DFT results

Crystal  Symmetry  Case  Method  Remark  Result
Co3 Ni8  C2/m  -  PBEsol  -  near-Fermi-level density of states (DOS, window half-width ≈ 0.4 eV) 1.237 states/eV per atom; near-EF spin polarization -70.73 %; largest single-site spin moment (m_max) 1.784 Bohr magnetons
Ag8 Fe1  I4/mmm  -  r2SCAN  not the ground state; doubtful: the run may have ended in a false, metastable or unconverged electronic or spin state  near-Fermi-level density of states (DOS, window half-width ≈ 0.2 eV) 0.367 states/eV per atom; near-EF spin polarization -32.03 %
B4 Ru1 U1  Cmmm  -  LDA  doubtful: the average over energy may be far from the value at the Fermi level itself, and can even change the other way  near-Fermi-level density of states (DOS, window half-width ≈ 0.4 eV) 0.935 states/eV per atom
In2 Se5  Cc  -  MACE-MPA-0+D3(BJ) (machine-learned potential)  -  lowest zone-center optical phonon frequency (negative if imaginary) 23.78 cm^-1
Mg2SiS4  P-3m1  +2% uniaxial strain along [11-20]  HSE06  -  computed Eg^dir 3.313 eV; hole conductivity effective mass (directional harmonic mean) 1.892 m_0; strain energy per atom 1.049 meV atom⁻¹; σ_uniaxial (tensile > 0) 1.059 GPa
As3 Cs1 Mg1 Zn3  Pmm2  -  PBEsol  without LO-TO splitting  highest phonon wavenumber at q = 0 (without LO–TO splitting) 307 cm^-1
ordered Ta₀.₅Nb₀.₅B₂  Cmmm  -  N12  -  near-Fermi-level density of states (DOS, window half-width ≈ 0.4 eV) 0.327 states/eV per atom
Co1 In1  Pm-3m  -  r²SCAN-L  -  volume 15 Å³/atom